Calculated properties

r2SCAN-D4//ωB97X-D3(BJ) run on gaseous Ta(NEtMe)3, name: tris(ethylmethylamido)tantalum (remark: not checked against measurements) finished: vertical ionization potential = 4.76 eV, ionization energy (adiabatic) = 4.57 eV
B2GP-PLYP-D3(BJ)//ωB97X-D3(BJ) run on gaseous ReOCl2, name: dichlorooxorhenium (remark: not checked against measurements) finished: vertical ionization potential = 9.16 eV, EA (vertical) = 1.76 eV, adiabatic electron affinity (EA_a) = 1.91 eV, vertical detachment energy of the anion = 2.01 eV
r2SCAN-D4//ωB97X-D3(BJ) run on gaseous SiCl3(NHMe), name: trichloro(methylamino)silane (remark: not checked against measurements) finished: vertical ionization potential = 9.43 eV, ionization energy (adiabatic) = 8.89 eV, adiabatic electron affinity (EA_a) = 0.47 eV, vertical detachment energy of the anion = 2.54 eV
PBE0-D3(BJ)//ωB97X-D3(BJ) run on gaseous CuCp(SMe2), name: (cyclopentadienyl)(dimethyl sulfide)copper (remark: not checked against measurements; the double hybrid and the other functionals disagree) finished: vertical ionization potential = 6.86 eV, vertical detachment energy of the anion (weakly bound fragments) = 2.68 eV
B2GP-PLYP-D3(BJ)//ωB97X-D3(BJ) run on gaseous SnCl4(PMe3), name: tetrachloro(trimethylphosphine)tin (remark: not checked against measurements) finished: vertical ionization potential = 9.60 eV, adiabatic ionisation energy (cation relaxes to weakly associated fragments) = 8.29 eV, EA (vertical) = 0.80 eV, adiabatic electron affinity (EA_a) = 1.92 eV, vertical detachment energy of the anion = 3.33 eV
r2SCAN-D4//ωB97X-D3(BJ) run on gaseous In(NH2)2, name: diamidoindium (remark: not checked against measurements) finished: vertical ionization potential = 7.65 eV, ionization energy (adiabatic) = 6.78 eV, EA (vertical) = 1.25 eV, adiabatic electron affinity (EA_a) = 1.70 eV, vertical detachment energy of the anion = 1.90 eV
ωB97M-V//ωB97X-D3(BJ) run on gaseous Al(O)H, name: hydridooxoaluminium (remark: not checked against measurements) finished: vertical ionization potential = 9.90 eV, ionization energy (adiabatic) = 9.65 eV, adiabatic electron affinity (EA_a) = 0.92 eV, vertical detachment energy of the anion = 1.59 eV
B2GP-PLYP-D3(BJ)//ωB97X-D3(BJ) run on gaseous Hdmamp, name: 1-dimethylamino-2-methyl-2-propanol finished: vertical ionization potential = 8.51 eV, ionization energy (adiabatic) = 7.41 eV
B2GP-PLYP-D3(BJ)//ωB97X-D3(BJ) run on gaseous SiCl2(AsH3), name: (arsine)dichlorosilicon (remark: not checked against measurements) finished: vertical ionization potential = 8.57 eV, ionization energy (adiabatic) = 7.80 eV, adiabatic electron affinity (optimised anion fragmented but still loosely held together) = 1.10 eV, vertical detachment energy of the anion (weakly bound fragments) = 1.52 eV
B2GP-PLYP-D3(BJ)//ωB97X-D3(BJ) run on gaseous Hf(SiMe3)Cl3, name: trichloro(trimethylsilyl)hafnium (remark: not checked against measurements) finished: vertical ionization potential = 8.58 eV, ionization energy (adiabatic) = 7.91 eV, EA (vertical) = 0.62 eV, adiabatic electron affinity (EA_a) = 1.02 eV, vertical detachment energy of the anion = 1.74 eV
r2SCAN-D4//ωB97X-D3(BJ) run on gaseous Rh(acac), name: (acetylacetonato)rhodium (remark: not checked against measurements; a ground state's spin is unsure) finished: vertical ionization potential = 6.82 eV, ionization energy (adiabatic) = 6.71 eV, EA (vertical) = 0.71 eV, adiabatic electron affinity (EA_a) = 0.76 eV, vertical detachment energy of the anion = 0.92 eV
ωB97M-V//ωB97X-D3(BJ) run on gaseous W(CO)4(SMe2), name: tetracarbonyl(dimethyl sulfide)tungsten (remark: not checked against measurements) finished: vertical ionization potential = 7.24 eV, ionization energy (adiabatic) = 6.94 eV, EA (vertical) = 1.14 eV, adiabatic electron affinity (EA_a) = 1.34 eV, vertical detachment energy of the anion = 1.68 eV
PBE0-D3(BJ)//ωB97X-D3(BJ) run on gaseous AgCl(NH3), name: amminechlorosilver (remark: not checked against measurements) finished: vertical ionization potential = 9.09 eV, ionization energy (adiabatic) = 9.08 eV, EA (vertical) = 0.49 eV, adiabatic electron affinity (optimised anion fragmented but still loosely held together) = 0.56 eV, vertical detachment energy of the anion (weakly bound fragments) = 1.86 eV
ωB97M-V//ωB97X-D3(BJ) run on gaseous GaCl2(StBu), name: (tert-butanethiolato)dichlorogallium (remark: not checked against measurements) finished: vertical ionization potential = 9.51 eV, ionization energy (adiabatic) = 9.05 eV, adiabatic electron affinity (EA_a) = 1.47 eV, vertical detachment energy of the anion = 2.69 eV
CCSD(T)//ωB97X-D3(BJ) run on gaseous Ir(allyl)2, name: bis(allyl)iridium (remark: not checked against measurements) finished: vertical ionization potential = 7.35 eV, ionization energy (adiabatic) = 6.68 eV, EA (vertical) = 1.22 eV, adiabatic electron affinity (EA_a) = 1.48 eV, vertical detachment energy of the anion = 1.62 eV
ωB97M-V//ωB97X-D3(BJ) run on gaseous MoCl2(NH2), name: amidodichloromolybdenum (remark: not checked against measurements) finished: vertical ionization potential = 8.70 eV, ionization energy (adiabatic) = 8.34 eV, EA (vertical) = 1.04 eV, adiabatic electron affinity (EA_a) = 1.56 eV, vertical detachment energy of the anion = 2.71 eV
B2GP-PLYP-D3(BJ)//ωB97X-D3(BJ) run on gaseous IrI(CO), name: carbonyliodoiridium (remark: not checked against measurements; a ground state's spin is unsure) finished: vertical ionization potential = 8.84 eV, ionization energy (adiabatic) = 8.54 eV, adiabatic electron affinity (EA_a) = 3.53 eV
ωB97M-V//ωB97X-D3(BJ) run on gaseous B(OiPr)3, name: triisopropoxyborane (remark: not checked against measurements) finished: vertical ionization potential = 9.95 eV, IP_ad (cation rearranges during geometry optimization) = 8.80 eV
r2SCAN-D4//ωB97X-D3(BJ) run on gaseous Mg(allyl)2, name: bis(allyl)magnesium (remark: not checked against measurements) finished: vertical ionization potential = 7.27 eV, ionization energy (adiabatic) = 7.08 eV, adiabatic electron affinity including structural rearrangement of the anion = 0.31 eV, anion VDE (rearranged anion structure) = 1.23 eV
CCSD(T)//ωB97X-D3(BJ) run on gaseous SiH3(CH2Ph), name: (benzyl)silane (remark: not checked against measurements) finished: vertical ionization potential = 8.79 eV, ionization energy (adiabatic) = 8.47 eV
r2SCAN-D4//ωB97X-D3(BJ) run on gaseous B(CF3)3, name: tris(trifluoromethyl)borane (remark: this method's mean absolute error is over its lab check's limit) finished: vertical ionization potential = 12.39 eV
ωB97M-V//ωB97X-D3(BJ) run on gaseous FeBr2, name: iron dibromide (remark: not checked against measurements) finished: vertical ionization potential = 10.20 eV, ionization energy (adiabatic) = 10.03 eV, EA (vertical) = 2.25 eV, adiabatic electron affinity (EA_a) = 2.27 eV, vertical detachment energy of the anion = 2.32 eV
PBE0-D3(BJ)//ωB97X-D3(BJ) run on gaseous TiI2, name: titanium diiodide finished: vertical ionization potential = 8.06 eV
CCSD(T)//ωB97X-D3(BJ) run on gaseous NO, name: nitric oxide (remark: not checked against measurements) finished: vertical ionization potential = 9.54 eV, ionization energy (adiabatic) = 9.21 eV, vertical detachment energy of the anion = 0.36 eV
ωB97M-V//ωB97X-D3(BJ) run on gaseous SF4, name: sulfur tetrafluoride (remark: not checked against measurements) finished: vertical ionization potential = 12.74 eV, vertical detachment energy of the anion = 4.06 eV
r2SCAN-D4//ωB97X-D3(BJ) run on gaseous AuBr3, name: gold tribromide (remark: not checked against measurements; an electronic state is unsure) finished: vertical ionization potential = 9.65 eV
ωB97M-V//ωB97X-D3(BJ) run on gaseous MgMe2, name: dimethylmagnesium (remark: not checked against measurements) finished: vertical ionization potential = 8.77 eV, ionization energy (adiabatic) = 8.34 eV
PBE0-D3(BJ)//ωB97X-D3(BJ) run on gaseous C2F, name: fluoroethynyl radical (remark: not checked against measurements) finished: vertical ionization potential = 11.36 eV, EA (vertical) = 2.91 eV, vertical detachment energy of the anion = 3.34 eV
ωB97M-V//ωB97X-D3(BJ) run on gaseous B2H6, name: diborane finished: vertical ionization potential = 12.01 eV, ionization energy (adiabatic) = 11.09 eV
ωB97M-V//ωB97X-D3(BJ) run on gaseous Hf(OH)2, name: dihydroxohafnium (remark: not checked against measurements) finished: vertical ionization potential = 7.08 eV, ionization energy (adiabatic) = 6.66 eV, adiabatic electron affinity (EA_a) = 0.10 eV, vertical detachment energy of the anion = 0.27 eV
CCSD(T)//ωB97X-D3(BJ) run on gaseous AlMeBr, name: bromo(methyl)aluminium (remark: not checked against measurements) finished: vertical ionization potential = 7.72 eV, EA (vertical) = 1.29 eV, adiabatic electron affinity (EA_a) = 1.71 eV, vertical detachment energy of the anion = 2.09 eV
r2SCAN-D4//ωB97X-D3(BJ) run on gaseous NH2F, name: fluoroamine (remark: this method's mean absolute error is over its lab check's limit) finished: vertical ionization potential = 11.23 eV